Calculated properties

Crystal; Symmetry; Functional; Remark; Energy of formation [eV per atom]
ordered TiNiSi0.25Ge0.75; Pm, No. 6; RPBE; doubtful: it includes the strain energy of another functional's geometry; -0.68